Computed values

According to hybrid DFT (HSE06), a Fe_Ti center in anatase titanium dioxide (charge +1, spin 3/2, about D2d symmetry, nucleus: O with 1 Fe at 1.85 Å and 2 Ti at 1.98 Å, 1.85 Å from the atom with the most spin, mean of 2 alike) (remark: a lower, rearranged state exists) has an isotropic ¹⁷O hyperfine constant A_iso of -4.10 MHz, a uniaxial hyperfine constant b of the oxygen-17 nucleus (A∥ = a + 2b) of -6.64 MHz, a ¹⁷O CQ of -5.07 MHz, an EFG asymmetry parameter η of 0.49, a Voronoi spin population of the atom of 0.011 electrons and a site-projected net spin of s character (PAW sphere) of 0.001 electrons.

At the DD-PBE0 on HSE06 geometries level, C_O-Sn_Si in quartz (silica) [P3_221, no. 154] (charge +1, spin 1/2, about C1 symmetry, nucleus: O with 1 C at 1.36 Å and 1 Si at 1.68 Å, 1.36 Å from the atom with the most spin) (remark: this charge is never the stable one) shows an isotropic ¹⁷O hyperfine constant A_iso of -11.2 MHz, a uniaxial hyperfine constant b of the oxygen-17 nucleus (A∥ = a + 2b) of -18.4 MHz, a ¹⁷O CQ of -10.1 MHz and a Voronoi spin population of the atom of 0.095 electrons.

According to r²SCAN on HSE06 geometries, a Co_In center in bixbyite indium oxide [Ia-3, no. 206] (charge +1, spin 1/2, on the In site with 6 O at a mean 2.18 Å, about S6 symmetry, nucleus: O with 4 In at 2.11 to 2.24 Å, 4.02 Å from the atom with the most spin, mean of 6 alike) (remark: in a test radical the isotropic part was over 25% off the all-electron value) has an isotropic ¹⁷O hyperfine constant A_iso of -0.99 MHz and a uniaxial hyperfine constant b of the oxygen-17 nucleus (A∥ = a + 2b) of -0.56 MHz.

At the hybrid DFT (HSE06) level, a C_Al center in sapphire (alumina) (charge +3, spin 1, about C1 symmetry, nucleus: O with 3 Al at 1.79 to 1.86 Å, 2.67 Å from the atom with the most spin) shows an isotropic ¹⁷O hyperfine constant A_iso of -4.64 MHz, a uniaxial hyperfine constant b of the oxygen-17 nucleus (A∥ = a + 2b) of -3.19 MHz, a ¹⁷O CQ of 3.69 MHz, an EFG asymmetry parameter η of 0.32, a Voronoi spin population of the atom of 0.043 electrons and a site-projected net spin of s character (PAW sphere) of 0.002 electrons.

According to DD-PBE0 on HSE06 geometries, Ru on Hf's site in monoclinic HfO2 [P21/c] (charge +1, spin 3/2, about C1 symmetry, nucleus: O with 3 Hf at 2.06 to 2.12 Å, 2.76 Å from the atom with the most spin) has an isotropic ¹⁷O hyperfine constant A_iso of -2.90 MHz, a uniaxial hyperfine constant b of the oxygen-17 nucleus (A∥ = a + 2b) of -1.94 MHz, a ¹⁷O CQ of 1.76 MHz and a Voronoi spin population of the atom of 0.030 electrons.

According to PBEsol on HSE06 geometries, a V_O center in zircon-type hafnium silicate (charge +1, spin 1/2, about Cs symmetry, nucleus: O with 1 Si at 1.61 Å and 2 Hf at 2.22 to 2.23 Å, 1.61 Å from the atom with the most spin) (remark: this charge is never the stable one) has an isotropic ¹⁷O hyperfine constant A_iso of -47.6 MHz, a uniaxial hyperfine constant b of the oxygen-17 nucleus (A∥ = a + 2b) of -13.0 MHz, a ¹⁷O CQ of 3.47 MHz and a Voronoi spin population of the atom of 0.084 electrons.

According to DD-PBE0 on HSE06 geometries, V_O-V_O in quartz-type germanium dioxide (charge -1, spin 1/2, about C2 symmetry, nucleus: O with 2 Ge at 1.73 to 1.75 Å, 6.28 Å from the atom with the most spin, mean of 2 alike) has an isotropic ¹⁷O hyperfine constant A_iso of -3.78 MHz, a uniaxial hyperfine constant b of the oxygen-17 nucleus (A∥ = a + 2b) of -0.44 MHz, a ¹⁷O CQ of -7.69 MHz and a Voronoi spin population of the atom of 0.003 electrons.

According to DD-PBE0 on HSE06 geometries, a N_i center in baddeleyite (zirconia) (charge 0, spin 1/2, about C1 symmetry, nucleus: O with 1 N at 1.38 Å and 3 Zr at 2.18 to 2.35 Å, 1.38 Å from the atom with the most spin) (remark: this charge is never the stable one) has an isotropic ¹⁷O hyperfine constant A_iso of -19.2 MHz, a uniaxial hyperfine constant b of the oxygen-17 nucleus (A∥ = a + 2b) of -37.8 MHz, a ¹⁷O CQ of -9.37 MHz and a Voronoi spin population of the atom of 0.203 electrons.

At the hybrid DFT (HSE06) level, a Ga_Hf center in HZO (HfZrO4) [Pc, no. 7] (polar orthorhombic phase, Hf and Zr in alternate (001) planes, charge +1, spin 1, about C1 symmetry, nucleus: O with 1 Hf at 2.02 Å, 1 Zr at 2.12 Å and 1 O at 2.26 Å, 2.86 Å from the atom with the most spin) (remark: a lower, rearranged state exists) shows an isotropic ¹⁷O hyperfine constant A_iso of -22.0 MHz, a uniaxial hyperfine constant b of the oxygen-17 nucleus (A∥ = a + 2b) of -47.0 MHz, a ¹⁷O CQ of -10.2 MHz, an EFG asymmetry parameter η of 0.30, a Voronoi spin population of the atom of 0.593 electrons and a site-projected net spin of s character (PAW sphere) of 0.010 electrons.

According to r²SCAN on HSE06 geometries, F_i-H_i in IGZO (InGaZnO4) [P2/m, no. 10] (Ga and Zn ordered in rows, charge +1, spin 1/2, about C1 symmetry, nucleus: O with 1 Ga at 1.91 Å and 2 Zn at 2.01 to 2.02 Å, with the most spin) (remark: a lower, rearranged state exists; in a test radical the isotropic part was over 25% off the all-electron value) has an isotropic ¹⁷O hyperfine constant A_iso of -83.2 MHz and a uniaxial hyperfine constant b of the oxygen-17 nucleus (A∥ = a + 2b) of -86.3 MHz.

According to hybrid DFT (HSE06), a V_Mg center in magnesium oxide (MgO) (charge 0, spin 1, about D4h symmetry, nucleus: O with 6 Mg at 2.08 to 2.15 Å, 2.94 Å from the atom with the most spin, mean of 8 alike) (remark: HSE06, which gave the structure, may spread the hole too far) has an isotropic ¹⁷O hyperfine constant A_iso of -1.09 MHz, a uniaxial hyperfine constant b of the oxygen-17 nucleus (A∥ = a + 2b) of -2.49 MHz, a ¹⁷O CQ of -0.69 MHz, an EFG asymmetry parameter η of 0.64, a Voronoi spin population of the atom of 0.027 electrons and a site-projected net spin of s character (PAW sphere) of 0.001 electrons.

At the hybrid DFT (HSE06) level, O on As's site in zinc-blende GaAs [F-43m] (charge 0, spin 1/2, about C3v symmetry, nucleus: O with 3 Ga at 2.01 Å, part of the defect, 3.03 Å from the atom with the most spin) (remark: this charge is never the stable one) shows an isotropic ¹⁷O hyperfine constant A_iso of -141 MHz, a uniaxial hyperfine constant b of the oxygen-17 nucleus (A∥ = a + 2b) of -5.96 MHz, a ¹⁷O CQ of 7.10 MHz, an EFG asymmetry parameter η of 0.00, a Voronoi spin population of the atom of 0.086 electrons and a site-projected net spin of s character (PAW sphere) of 0.015 electrons.

According to hybrid DFT (HSE06), vanadium (V, which isn't a vacancy) on Zn's site in wurtzite ZnO [P63mc] (charge +2, spin 1/2, about Cs symmetry, nucleus: O with 1 V at 1.82 Å and 3 Zn at 2.10 Å, 1.82 Å from the atom with the most spin) has an isotropic ¹⁷O hyperfine constant A_iso of 2.40 MHz, a uniaxial hyperfine constant b of the oxygen-17 nucleus (A∥ = a + 2b) of -6.84 MHz, a ¹⁷O CQ of 1.40 MHz, an EFG asymmetry parameter η of 0.36, a Voronoi spin population of the atom of 0.016 electrons and a Np↑ − Np↓ in the atom's PAW sphere of 0.003 electrons.

According to PBEsol on HSE06 geometries, Co on Ga's site in beta-Ga2O3 [C2/m] (charge +1, spin 1/2, on the Ga site with 6 O at a mean 2.00 Å, about Cs symmetry, nucleus: O with 1 Co at 1.87 Å and 2 Ga at 1.87 to 1.99 Å, 1.87 Å from the atom with the most spin, mean of 2 alike) has an isotropic ¹⁷O hyperfine constant A_iso of -4.61 MHz, a uniaxial hyperfine constant b of the oxygen-17 nucleus (A∥ = a + 2b) of 6.09 MHz and a Voronoi spin population of the atom of 0.042 electrons.

At the hybrid DFT (HSE06) level, C on O's site in hexagonal La2O3 [P-3m1] (charge -1, spin 1/2, on the O site with 6 La at a mean 2.73 Å, about D3d symmetry, nucleus: O with 4 La at 2.35 to 2.39 Å, 3.2 Å from the atom with the most spin, mean of 6 alike) shows an isotropic ¹⁷O hyperfine constant A_iso of -0.77 MHz, a uniaxial hyperfine constant b of the oxygen-17 nucleus (A∥ = a + 2b) of -0.96 MHz, a ¹⁷O CQ of 0.13 MHz, an EFG asymmetry parameter η of 0.60, a Voronoi spin population of the atom of 0.009 electrons and a Np↑ − Np↓ in the atom's PAW sphere of 0.002 electrons.